{"formula": "hexagonal B2CaRh3", "sg": "P6/mmm", "case": "structure optimized with r2SCAN", "xc": "r2SCAN + Boltzmann transport with a constant mean free path", "remark": "not checked against measurements", "transverse orbital magnetoresistance Δρ/ρ at Bλ = 100 T nm (averaged over three axes) [%]": 1.7, "transverse orbital magnetoresistance Δρ/ρ at Bλ = 1000 T nm (averaged over three axes) [%]": 48, "longitudinal orbital magnetoresistance Δρ/ρ at Bℓ = 100 T nm, averaged over three axes [%]": 0.34, "longitudinal orbital magnetoresistance Δρ/ρ at Bℓ = 1000 T nm, averaged over three axes [%]": 9.1}
{"formula": "F on O's site in amorphous InGaZnO4 of low density (4.75 g/cm³)", "case": "at an O site originally bonded to Ga at 1.84 Å, Ga at 2.02 Å, In at 2.25 Å, Zn at 2.35 Å, Fermi level at the conduction band minimum, against ½F2 and ½O2", "xc": "HSE06 (relaxed in HSE06)", "remark": "a learned potential made the glass; not checked against measurements; one site in one model", "formation energy in charge state +1 [eV]": -0.57}
{"formula": "an antiparallel bilayer of ZrS2 on GaSe in AbbA BaC stacking", "case": "sites lettered from the bottom, anions in capitals, strained to a common lattice", "xc": "optB86b-vdW", "remark": "not checked against measurements; sensitive to the choice of valence shells", "interlayer gap Δz between the interfacial atomic planes [Å]": 3.141}
{"formula": "free-standing (101) slab of polar orthorhombic (Pca21) Hf0.5Zr0.5O2 with 6 cation layers", "case": "polar c axis, layer-by-layer Hf/Zr ordering, coverage of 3 H2O on each face with 1 H⁺ relocated from the positive to the negative face, both per 37 Å²", "xc": "HSE06 on r2SCAN+rVV10 geometries", "remark": "not checked against measurements; sensitive to the arrangement of H; the k-mesh can miss a band edge", "ionization potential (IP) on the positive-polarization side [eV]": 7.65, "ionization potential of the negatively polarized surface [eV]": 6.25, "depth of the conduction band minimum below the vacuum level of the positive polar face [eV]": 2.28, "electron affinity of the negative polar surface [eV]": 0.88, "calculated band gap (counting any surface states) [eV]": 5.37}
{"formula": "amorphous In-Ga-Zn oxide (In:Ga:Zn = 4:2:3)", "case": "32 In atoms, defect-free, quenched sample 2", "xc": "r2SCAN with semicore states", "remark": "such values missed their lab check, which had only other elements; a learned potential made the glass", "average magnitude of the ¹¹⁵In quadrupole coupling constant C_Q over all In atoms [MHz]": 223, "average magnitude of C_Q(¹¹⁵In) for the 14 In atoms bonded to 5 O [MHz]": 226, "average magnitude of C_Q(¹¹⁵In) for the 16 In atoms bonded to 6 O [MHz]": 206}
{"formula": "amorphous In-Ga-O with In:Ga = 1:2", "case": "O atom (bonded to 1 In and 2 Ga; 3.27 Å from the defect) at an O vacancy (charge 0; the missing O was bonded to 4 In; nearest metals In at 1.9 Å, In at 2.1 Å, In at 2.2 Å, Ga at 3.3 Å and In at 3.6 Å)", "xc": "r2SCAN meta-GGA", "remark": "such values missed their lab check; a learned potential made the glass", "C_Q (e²qQ/h) of ¹⁷O [MHz]": 5.14, "asymmetry parameter of the nuclear quadrupole interaction": 0.71}
{"formula": "methylated a-SiO2 (SiOCH model) with 2.8 Si-CH3 and 1.4 OH per nm²", "case": "bis(diethylamino)silane adsorbed, surface cell area 1.45 nm²", "xc": "r2SCAN+rVV10", "remark": "one patch of a glass that a learned potential made; the slab may have a lower form", "shortest distance from the molecule's N to the surface's H [Å]": 1.67, "maximum Si-N bond elongation upon adsorption [%]": 3, "net Bader charge on the adsorbed molecule [e]": 0.08}
{"formula": "cubic Si", "sg": "Fd-3m", "case": "substitutional N on the Si site at the Lomer dislocation core, Burgers vector 1/2⟨110⟩, line along ⟨110⟩, glide plane (001), core structure: 5/7 ring, one defect per 15.4 Å of line", "xc": "r2SCAN meta-GGA", "remark": "this method missed its lab check; the crystal between the cell's cores is strongly sheared", "defect–dislocation interaction energy at E_F = E_g/2 above the VBM, attraction counted as positive, charge +1 at the core and 0 in bulk [eV]": 2.24, "E_b to the dislocation (q = +1, E_b > 0 attractive) [eV]": 2.49}
{"formula": "dissociation of gaseous HfF4(C2H4) into HfF4 and C2H4", "xc": "ωB97M-V//ωB97X-D3(BJ)", "remark": "not checked against measurements", "bond strength (BDE, 0 K) [eV]": 0.36}
{"formula": "thermal ALD of IrAl on Al/Ir-terminated IrAl(110) from IrCp(CO)2, then AlI3, then H2", "case": "doses: 10 Pa for 2 s then 100 Pa for 10 s then 100 Pa for 10 s, with 5 s purges", "xc": "a mean-field microkinetic model on r2SCAN+rVV10//rev-vdW-DF2 (worse than guessing on published processes)", "remark": "this model missed its lab check; the model has no sink for the precursor's carbon, so any that stays limits growth", "T_min of the ALD window (scan range 50–400 °C) [°C]": 225}
{"formula": "the gas-phase reaction HfCp2(OiPr)2 → HfCp2(OH)(OiPr) + propene", "xc": "r2SCAN-D4//PBE0-D3(BJ)", "remark": "not checked against measurements", "enthalpy change of the reaction at 298 K [kJ/mol]": 73.9}
{"formula": "H-covered Si(001)-2×1, with one Ge atom just under the site", "case": "reaction H* + H* → H2(g) (recombinative desorption) at neighbouring atoms of two dimers in one row (Si-H and Si-H), 2.36 nm² cell", "xc": "RPBE//r2SCAN+rVV10", "remark": "r2SCAN+rVV10 missed its lab check on barriers", "E_a [eV]": 2.12, "E_a,rev (from adsorbed products) [eV]": 0.00, "overall energy barrier including desorption (largest rise from any state to a later one) [eV]": 2.12}
{"formula": "Ti(cyclo[CCHCHCHCHCH])(C6H6) adsorbed on Al-terminated Al3Ti(110)", "xc": "rev-vdW-DF2", "minimum bond length from adsorbed-species titanium to surface aluminum [Å]": 2.81, "shortest Ti(adsorbate)–Ti(surface) bond length [Å]": 2.87, "minimum bond length from adsorbed-species carbon to surface aluminum [Å]": 2.07, "largest Ti-C bond length inside the adsorbate [Å]": 2.43, "length of the longest C-C bond within the adsorbed species [Å]": 1.44}
{"formula": "the reaction Mo(HF)N* → MoN* + HF* on Mo/N-terminated β-Mo2N(001)", "xc": "rev-vdW-DF2", "remark": "this method puts whole depositions too far uphill", "Δ_rE for separately adsorbed species [eV]": 0.26}
{"formula": "(CH3)2CHNHCH(CH2)CH3 + H⁻ channel of DEA to gaseous HNiPr2", "case": "parent molecule: diisopropylamine", "xc": "B2GP-PLYP-D3(BJ)//ωB97X-D3(BJ)", "remark": "not checked against measurements", "0 K thermochemical threshold energy [eV]": 3.71}
{"formula": "hexagonal La2O3", "sg": "P-3m1", "case": "Si substitutional on La (SiLa), charge +1, atom: O with 5 La at 2.38 to 2.86 Å, 3.6 Å from the defect", "xc": "r2SCAN ΔSCF", "remark": "such values missed their lab check", "oxygen 1s core-electron binding energy minus its value at the same site in the defect-free lattice [eV]": -0.19, "ΔE_B(O 1s) relative to the perfect-crystal O site average [eV]": -0.45, "initial-state O 1s binding-energy shift with respect to the corresponding site in the pristine crystal [eV]": -0.29, "core-hole screening component of the oxygen 1s XPS chemical shift vs. the same crystallographic site in the defect-free crystal [eV]": 0.10}